DFT results

| Compound | Symmetry | Case | Functional | Remark | Surface energy [J/m²] |
|---|---|---|---|---|---|
| AcTlSe2(11-20) surface | R-3m | t_film = 6.8 Å | sX-LDA | doubtful: it includes the strain energy of another functional's geometry | 0.75 |
| Mg4ZnSn3(110) surface | P4/mmm | t_film = 11.3 Å | r²SCAN | - | 0.58 |
| Ac2S2Te | P-3m1 | (10-11) surface, 11.1 Å film | r²SCAN | - | 0.92 |
| CsPbAs(010) surface | R3m | t_film = 15.3 Å | SG4 | doubtful: it includes the strain energy of another functional's geometry | 0.33 |
| ordered Mg0.5Cd0.5O(010) surface | Pmmn | t_film = 4.5 Å | HSE | - | 0.68 |
| Ba2InO3Br | P4/nmm | (100) surface, 8.5 Å film | PET-OMat-S+D3(BJ) (machine-learned potential) | - | 0.77 |
| Au2GaSn2(110) surface | Cmc2_1 | t_film = 8.1 Å | MS-B86bl | doubtful: it includes the strain energy of another functional's geometry | 0.55 |
| Rh6CuAl5(010) surface | Cmmm | t_film = 18.8 Å | r2SCAN+D3(BJ)-ATM | - | 2.53 |
| Cd4ZnS4Te(010) surface | Imm2 | t_film = 8.3 Å | r²SCAN | - | 0.38 |
| Na2ZnSiSe4(100) surface | I-4 | t_film = 6.7 Å | LDA | doubtful: it includes the strain energy of another functional's geometry | 0.38 |
| Li2CdGe(110) surface | Fm-3m | t_film = 4.5 Å | r²SCAN | - | 0.50 |
| Cd2OSe(110) surface | I-42d | t_film = 5.9 Å | SevenNet-0+D3(BJ) (machine-learned potential) | - | 0.59 |
| BaPd2Sn2 | P4/nmm | (100) surface, 7.1 Å film | r2SCAN+D3(BJ)-ATM | - | 0.94 |
| SrAg2In5 | Immm | (010) surface, 12.2 Å film | r²SCAN | - | 0.72 |
| Mg3Sc4Cu(110) surface | P4/mmm | t_film = 9.2 Å | r²SCAN | - | 1.20 |
| HfNbMnCo(110) surface | F-43m | t_film = 4.3 Å | SevenNet-0 (machine-learned potential) | - | 2.04 |
| MgCd4Se2Te3(11-20) surface | R3m | t_film = 6.7 Å | GGA-PBEsol | - | 0.32 |
| In3SbS6(010) surface | P2_1/m | t_film = 3.8 Å | r²SCAN | - | 0.27 |
| Pt3AuZn2(110) surface | P4/mmm | t_film = 8.0 Å | HSE | doubtful: it includes the strain energy of another functional's geometry | 1.56 |
| Mg4La5Al | P4/mmm | (110) surface, 8.2 Å film | HSE12s | doubtful: it includes the strain energy of another functional's geometry | 0.82 |
| VRhSb(110) surface | F-43m | t_film = 10.6 Å | SevenNet-0 (machine-learned potential) | - | 1.10 |
| Sc5Ru4Rh(110) surface | P4/mmm | t_film = 9.0 Å | r²SCAN | - | 2.02 |
| CaIrGaAl(001) surface | C2/m | t_film = 7.1 Å | vdW-DF-cx | doubtful: it includes the strain energy of another functional's geometry | 1.31 |
| Sc2CrH6(111) surface | Fm-3m | t_film = 7.5 Å | PET-OMat-S+D3(BJ) (machine-learned potential) | - | 1.36 |
| TaSe4(110) surface | P4/mcc | t_film = 16.7 Å | GAM | doubtful: it includes the strain energy of another functional's geometry | -0.12 |
| Li2YO6I(11-20) surface | R-3 | t_film = 10.3 Å | r²SCAN | - | 1.47 |
| AgAl3(100) surface | Pmmn | t_film = 7.3 Å | GGA-PBEsol | - | 1.05 |
| Mg3La3PdIn2(10-10) surface | P-62m | t_film = 6.6 Å | r²SCAN | - | 1.02 |
| K2TlVSe4 | I-42m | (001) surface, 7.6 Å film | HSE12 | doubtful: it includes the strain energy of another functional's geometry | 0.13 |
| BaInSb | Pnma | (001) surface, 9.9 Å film | GGA-PBEsol | - | 0.51 |
| BaCaZn(010) surface | C2/m | t_film = 6.7 Å | GGA-PBEsol | - | 0.49 |
| VIr5(100) surface | Cmmm | t_film = 7.6 Å | rMS-RPBEl | doubtful: it includes the strain energy of another functional's geometry | 3.44 |